Q: What does PBEsol on rescaled r2SCAN geometries give for a free-standing 0.8 nm thick (11-20) film of Ni2Al3 (P-3m1) (4 atomic layers, 300 K, current along [1-100]) (remark: not checked against measurements)?
A: The ballistic conductance per unit width is 7.16 G₀/nm, the ballistic Landauer conductance per cross-sectional area G/A is 0.693 ×10¹⁵ S/m², the area-normalized ballistic conductance relative to bulk is 1.15 and the fraction of bulk conductivity at the same constant scattering time is 0.766.

Task: estimate the PBEsol on r2SCAN geometries result for one impact of a neutral 35 eV Ar atom on Mo(110), with half a layer of O in threefold hollows (2×1) (incident along the normal, aimed at a point 0.1 Å from the highest Mo atom, on a line that passes 1.77 Å from O 1.1 Å above the top and 1.78 Å from O 1.1 Å above the top, slab at 0 K, at the moment of the greatest force on the projectile) (remark: not checked against measurements; one trajectory, not a mean).
Answer: potential energy V (zero for the slab at rest with the projectile far away) 22.97 eV

Q: What does DD-r2SCAN give for the (F_i–C_Si) defect complex in α-quartz silica (N↑ − N↓ equivalent to 1 μB at q = -2 and 0 μB at q = -3) (remark: it has rearranged away from the named sites; a lower electronic state was found; the pair isn't bound at some charges; an unsure charge correction; the carrier changes its orbital on the way; one vibration describes it poorly; such barriers missed their lab check, and real ones can be far lower)?
A: The Marcus activation energy for electron capture by the defect in charge state -2 is 0.40 eV and the nonradiative hole capture barrier in the Marcus approximation, charge state -3 before capture is 1.93 eV.

Q: What does r2SCAN-D4/SMD//B3LYP-D4 give for the aqueous cleavage of the Si-As bond of SiF3-AsH2 (a cluster model of arsenic-doped silicon) by water (3 additional explicit water molecules, pure water, associative mechanism) (remark: this method missed its lab check; in ωB97M-V/SMD it lies below a neighboring minimum, so is no barrier from that side)?
A: The first transition-state free energy referenced to the reactants at infinite separation (silicon–oxygen bond formation, 25 °C) is 26.3 kJ mol⁻¹ and the ΔG‡(TS2, H transfer) measured from the separated reactants at 25 °C is 5.8 kJ mol⁻¹.

Q: What does HSE06 on r2SCAN geometries give for a Zn atom (bonded to 4 O; 3.33 Å from the defect) at interstitial H (charge +1; as a hydroxyl; nearest metals In at 2.6 Å, Ga at 2.6 Å, In at 2.7 Å, In at 3.1 Å and In at 3.2 Å) in In-Ga-Zn oxide (amorphous, 2:1:3 metal atomic ratio) (remark: such values missed their lab check; a learned potential made the glass; includes a lasting rearrangement of the glass; the sign means little, as η is near 1)?
A: The QCC C_Q for Zn-67 is -25.2 MHz.

Q: What does HSE06 (relaxed in HSE06) give for interstitial H in amorphous In-Si-O with an In/Si atomic ratio of 5/1 (structure 3, 155 atoms per cell, E_F = E_C, μ = ½E(H2)) (remark: a learned potential made the glass; not checked against measurements; includes a lasting rearrangement of the glass)?
A: The ΔE_f of OH adjacent to two trapped electrons at its lowest-energy site (q = -1) is -0.59 eV.

Q: What does rev-vdW-DF2 give for an ordered monolayer of the amine C4H11N (R-NH2 → RNH2*, R = butyl) on clean monoclinic ZrO2(001) (packing density 3.73 molecules/nm², 1 per supercell) (remark: this kind of calculation missed its lab check)?
A: The z_max(molecules) − z_max(uncoated surface), excluding H atoms is 3.9 Å.

Task: estimate the DFT (r2SCAN) result for an O atom (bonded to 1 In and 2 Ga; 3.83 Å from the defect) at interstitial H (charge -1; as a hydroxyl; nearest metals Ga at 2.5 Å, In at 2.7 Å, In at 3.0 Å, Ga at 3.1 Å and Zn at 3.1 Å) in In-Ga-Zn oxide (amorphous, 1:2:1 metal atomic ratio) (remark: not checked against measurements; a learned potential made the glass; it may ionize in a larger cell; metals trap two of the electrons, and in HSE06 such forms are almost never as stable as charge +1; without the cell's charged background, about 0.2 eV higher per unit of positive charge; with the core hole its sign may differ).
Answer: initial-state chemical shift of the O 1s binding energy from its mean in the defect-free film 0.18 eV and initial-state contribution to the O 1s binding energy shift, referenced to the same atom with no defect present 0.02 eV

Q: What does r2SCAN+rVV10 give for a (0001) slab in vacuum with 7 cation layers cleaved from bulk wurtzite AlN (space group P6_3mc) (2×2 cell, 3 OH⁻ on the positive face and 3 H⁺ on the negative face, 1 In substituting Al per 33 Å² cell, dopants in the middle layers) (remark: not checked against measurements)?
A: The dopant-induced mean bond-vector change of cation layer 7 (layers counted from the polarization's positive face) is 0.00 Å.

Q: What does PBEsol on r2SCAN geometries give for Nb solute in tetragonal titanium trialuminide (I4/mmm) (chemical potentials bounded by the elemental phases or spontaneous vacancy formation, competing compounds not considered) (remark: the same calculation in r2SCAN missed its lab check; this route is in doubt)?
A: The Q (V_Al mechanism, equilibrium, Ti-rich, from the most stable site) is 3.17 eV and the equilibrium activation energy for diffusion by the Al vacancy mechanism, relative to its most stable site (Al-rich limit) is 5.87 eV.

Task: estimate the HSE06 on r2SCAN+rVV10 geometries result for ferroelectric Pca21-phase Hf0.5Zr0.5O2 with uncompensated V_O (3.12% of O sites) (in-plane lattice fixed to the polar phase's (111) plane at 0% biaxial strain, most stable orientation of this phase, one Hf16Zr16O62 special quasirandom structure) (remark: not checked against measurements).
Answer: highest occupied level relative to that of the polar Pca2_1 film, aligned at the anions 0.00 eV and CBM position referenced to the CBM of the polar Pca21 film, using anion alignment 0.00 eV

Q: What does DFT-PBEsol give for the band of the skeletal bend at OH bonded to Ga and In (mixed with the skeletal bend at C bonded to three C and N; In-O stretch of OH bonded to Ga and In; one mode per cell) at the reacting site before the step O-H* + O-SiH2(NHtBu)* → (O)2SiH2* + tBuNH2 (earlier: SiH2(NHtBu)2 binds at O-H and loses NHtBu as tBuNH2) on amorphous InGaZnO4 surface carrying 6.9 × 10¹⁴ OH/cm² (1.2 nm² per periodic cell) (remark: not checked against measurements; one small patch, and a learned potential made the glass; less sure, as it couples to atoms that were held)?
A: The infrared intensity per cell for polarization perpendicular to the surface is 0.0 km/mol.

Q: What does PBEsol ΔSCF on r2SCAN+rVV10 geometries give for a surface Ga atom (bonded to 3 As, and to N of the adsorbate; 0.1 Å below the adsorbate-free surface's top heavy atom) beside the adsorbed product of the step NH3 → NH2* + H* (NH3 dissociates at a bond to H) on bare GaAs(110) (coverage 0.74 per nm²) (remark: its lab check passed, but had no case like this; its calibration, in a metal, may not carry over; the product may have lower forms)?
A: The BE(Ga 2p3/2) relative to E_vac of the surface prior to adsorption (single-line experimental calibration) is 1121.40 eV.

Q: What does ωB97M-V//ωB97X-D3(BJ) give for the gas-phase dissociation TiCl4(AsH3)⁻ (in loosely held pieces) → TiCl4⁻ + AsH3 (remark: not checked against measurements; unsure, as CCSD(T) disagrees)?
A: The dissociation energy (T = 0 K) is 0.14 eV.

Q: What does ωB97M-V//ωB97X-D3(BJ) give for the gas-phase ion-pair formation e⁻ + NMe3 → NMe2⁺ (rearranged) + CH3⁻ + e⁻ (parent molecule: trimethylamine) (remark: not checked against measurements)?
A: The thermodynamic threshold energy at 0 K is 8.99 eV.

Task: estimate the ωB97M-V//ωB97X-D3(BJ) result for the homogeneous gas-phase protolytic reaction between AlCl3 and HBr producing AlBrCl2 and HCl (remark: this method missed its lab check on activation energies; the saddle lies below the separated products).
Answer: enthalpic barrier at 298 K from infinitely separated reactants along the singlet reaction path -9.6 kJ mol⁻¹

Q: What does hybrid DFT (HSE06) give for P on Ge's site next to a vacancy of Ge in diamond-cubic Ge (Fd-3m) (at the measured lattice, charge 0, spin 1/2, about Cs symmetry, nucleus: Ge with 4 Ge at 2.45 to 2.46 Å, 4.16 Å from the atom with the most spin) (remark: probably depends on the cell's size; sensitive to the k-mesh)?
A: The ∫(ρ↑ − ρ↓) dV over the atom's Voronoi cell is 0.035 electrons, the PAW-sphere s spin population of the atom is 0.002 electrons, the spin-up minus spin-down p occupation in the atom's PAW sphere is 0.020 electrons and the d-orbital spin population in the atom's PAW sphere is 0.001 electrons.

Task: estimate the RPBE//r2SCAN+rVV10 result for the ligand transfer F* + CF3COOH → CF3COO* + HF, which hands CF3COO to a top Hf atom (originally bonded to 5 F and 3 O) on fluorinated monoclinic HfO2(-111) surface at a F coverage of 18.3 nm⁻² (1.31 nm² slab cell) (remark: not checked against measurements; the starting site has a lower form; the surface is metastable, as it has a lower form).
Answer: E_ads of the reactant prior to reaction (more negative = stronger binding) -0.01 eV

Task: estimate the RPBE on r2SCAN geometries result for a Be_i center in tetragonal N2TaTi (I4_1/amd) (ordered alloy) (remark: not checked against measurements).
Answer: Be defect formation energy (reference: elemental bulk Be) 3.66 eV

Q: What does PBEsol + Landauer transport give for Zn at the interface of a Σ7 (0001) twist bicrystal of hcp Ru (sitting substitutionally on Ru positions, solute excess counted as 0.75 solute atoms per nm²) (remark: the same calculation in r2SCAN missed its lab check on pure metals' clean boundaries; may not be converged)?
A: The increase in resistance-area product over the clean boundary is 0.047 fΩ m², the areal resistance is 0.672 fΩ m², the average electron reflection coefficient is 53.0 % and the Landauer conductance per unit area is 0.7881 ×10¹⁵ S/m².

Q: What does transition-state theory on RPBE//r2SCAN+rVV10 give for the etch step (*Ge)(*Si)(*SiH)GeF + HF(g) → (*Si)(*SiH)GeF2 + *GeH (HF breaking the Ge-Ge back bond) on Si0.5Ge0.5(100)(2×1) with two H per dimer (one on each atom) (initial Ge coordination: F 1.77, Si 2.40, Si 2.47, Ge 2.44 Å, 2.44 Å bond broken, cell area 1.22 nm²) (remark: r2SCAN+rVV10 missed its lab check on barriers; one random arrangement of the alloy)?
A: The log10 of the reaction rate per free site in s⁻¹ from the gas phase at 1 Torr and 25 °C is -22.6, the log10 of the reaction rate per free site in s⁻¹ from the gas phase at 1 Torr and 250 °C is -11.7, the log10 of the reaction rate per free site in s⁻¹ from the gas phase at 1 Torr and 600 °C is -5.9 and the log10 of the rate constant in s⁻¹ for reaction from the adsorbed state at 25 °C is -15.6.

Q: What does r2SCAN+rVV10 give for a ferroelectric Pca2_1 HfO2(111) film sandwiched between Ru(0001) electrodes under short-circuit conditions (6 cation planes thick, hcp Ru strained to fit the film, abrupt single-domain model, polarization counted from cubic fluorite, with 1 O added for each outermost cation at its top interface, polarized toward the top interface, at the interface that the polarization points away from) (remark: not checked against measurements)?
A: The interfacial separation (outermost film cations to first electrode plane) is 2.92 Å, the buckling of the interfacial electrode plane is 0.15 Å, the net Bader charge on the half of the electrode adjacent to the interface is 1.46 e/nm², the average Bader charge of the film's outermost O atoms is -1.24 e and the maximum O–cation rumpling at the film's termination (positive for O outward) is 1.00 Å.

Task: estimate the r2SCAN+rVV10 result for one NH3 molecule in GeSe2 in non-crystalline form (at the bottleneck of one simulation cell, centered 2.56 Å from the nearest atom of the unperturbed glass, shortest guest–host contact H···Se 2.45 Å) (remark: a learned potential made the glass; a lower path may be missing).
Answer: hopping distance for the barrier crossing 1.1 Å, max net atomic shift over the hop (glass atoms only) 1.2 Å, hopping barrier for that one jump from its shallower minimum, using coarser settings 0.30 eV and single-jump E_a from the more stable side (coarser settings) 0.38 eV

Task: estimate the r2SCAN-D4/SMD//B3LYP-D4 result for the wet-etch step in which aqueous OH⁻ breaks the Ga-As bond of the GaAs cluster model Ga(OH)2(H2O)-AsH2 (no added explicit waters, c(etchant) = 1 mol dm⁻³, via hydrolysis) (remark: this method missed its lab check; the metal has fewer neighbors than in many solids, so may react far more easily than its film; the metal may hold too few waters; with so few waters the barrier may be far off; ωB97M-V's barriers on metals are below measured ones).
Answer: log₁₀(k_TST/s⁻¹) per bond (25 °C, [etchant] = 1 M) -3.8

Q: What does r2SCAN on r2SCAN+rVV10 geometries give for substitutionally doped 2H-MoTe2 (P63/mmc, I on Te, site fraction 6.25%, N_I = 1.6×10²¹ cm⁻³) (layered bulk, q = 0 dopants in a periodic supercell, cell fixed at the host r2SCAN+rVV10 lattice, dopant site 3m, spin-orbit coupling not included) (remark: not checked against measurements; another form is close in energy, and other methods may prefer it; its carriers are neither clearly free nor bound; the conduction band edge is ill-defined)?
A: The conduction band edge shift ΔE_c on doping (lowest split level) is -0.527 eV, the lowest-sublevel spectral weight of the split conduction band minimum (CBM) is 35 %, the conduction band edge shift ΔE_c on doping (second-lowest split level) is 0.110 eV and the CB-edge spectral weight in the 2nd-lowest split level is 46 %.

Task: estimate the LDA on r2SCAN+rVV10 geometries result for a shorted FeCAP made of (001)-oriented Pca21 ZrO2 and (111)-oriented, titanium-terminated TiN electrodes (8 cation planes thick, rock-salt TiN strained to fit the film, abrupt single-domain model, polarization counted from cubic fluorite, with 1 O removed for each outermost cation at its top interface, at the bottom electrode) (remark: the same calculation in r2SCAN+rVV10 missed its lab check; a band edge is near the Fermi level in r2SCAN+rVV10, so carriers may spill into the film; electrons in the film probably pin an interface's barrier; includes any change in the interface's bonding).
Answer: electron barrier with polarization pointing away from the electrode minus that with it pointing toward the electrode 0.45 eV

Task: estimate the rev-vdW-DF2 result for the reaction Al(CH3CH(CH2)CH3)(MeCp)* → Al(MeCp)* + CH3CH(CH2)CH3* on Al-terminated D023-ZrAl3(110) (remark: this method missed its lab check; the saddle has no imaginary mode on a rigid slab).
Answer: forward activation barrier from the adsorbed reactant 0.14 eV

Q: What does HSE06 on r2SCAN+rVV10 geometries give for 2H-WS2 (P63/mmc) substitutionally doped with osmium to 7.7×10²⁰ cm⁻³ (4.17% of the tungsten sites) (bulk, supercell with neutral dopants, fixed undoped r2SCAN+rVV10 lattice, Wyckoff site symmetry mm2, spin-orbit coupling omitted) (remark: not checked against measurements)?
A: The doping-induced shift of the fourth-lowest split conduction-band-edge level is 0.031 eV, the spectral weight, fourth-lowest split CBM level is 17 %, the shift on doping of the fifth-lowest level into which the conduction band edge splits is 0.336 eV and the spectral weight of the fifth-lowest level into which the conduction band edge splits is 9 %.

Q: What does PBEsol on HSE06 geometries give for interstitial H (charge 0; spin moment 1 μB; 2.0 Å into the amorphous SiO2 from the interface; nearest its centre are H at 0.0 Å, H at 0.7 Å and O at 2.6 Å) in a stack of Si(111) with an overlayer of SiO2 (remark: atoms' shifts narrowly missed their lab check; one small model of the interface; a bond of the stack has broken)?
A: The change in initial-state O 1s binding energy caused by the defect at one atom 3.3 Å from its centre is 0.03 eV, the change in initial-state Si 2p binding energy caused by the defect at one atom 3.4 Å from its centre is 0.01 eV, the change in initial-state O 1s binding energy caused by the defect at one atom 3.6 Å from its centre is 0.01 eV, the average initial-state Si 2p BE shift due to the defect for 2 atoms 3.6 Å from its center is 0.03 eV, the average initial-state Si 2p BE shift due to the defect for 2 atoms 3.7 Å from its center is 0.01 eV and the change in initial-state O 1s binding energy caused by the defect at one atom 3.7 Å from its centre is 0.01 eV.

Task: estimate the HSE06-D3(BJ)//r2SCAN+rVV10 result for the ligand transfer F* + SOCl2 → Cl* + SOFCl, which hands Cl to a top Zn atom (originally bonded to 5 F) on ZnF2 surface with (110) orientation (1.65 nm² slab cell) (remark: not checked against measurements).
Answer: E_ads of the reactant prior to reaction (more negative = stronger binding) -0.90 eV, reaction energy ΔE = E(separated products) − E(separated reactants) -0.22 eV, energy of the adsorbed products relative to the separated reactants, before desorption -0.38 eV, E_des(product) 0.17 eV and reaction energy ΔE = E(separated products) − E(separated reactants), lowest-energy surface structure found -0.32 eV

Q: What does HSE06 on r2SCAN geometries give for an O atom (bonded to 3 In and 1 Zn; 3.76 Å from the defect) at interstitial H (charge +1; as a hydroxyl; nearest metals Zn at 2.5 Å, In at 2.6 Å, In at 2.6 Å, Zn at 2.7 Å and In at 2.8 Å) in indium zinc oxide (amorphous, 2 In per 1 Zn) (remark: such values missed their lab check; a learned potential made the glass)?
A: The nuclear quadrupole coupling constant C_Q of ¹⁷O is -1.84 MHz.

Task: estimate the ωB97M-V/C-PCM//B3LYP-D4 result for HO2⁻ oxidation of the Si-Si bond in Si(OH)3-Si(OH)3, a cluster model of silicon, in water (+3 explicit H₂O, c(etchant) = 1 mol/L, stepwise oxidation, alternative to the most favorable path found) (remark: this method missed its lab check).
Answer: Gibbs energy of activation at 25 °C taken as the largest increase from the reactants or any preceding minimum 28.2 kJ mol⁻¹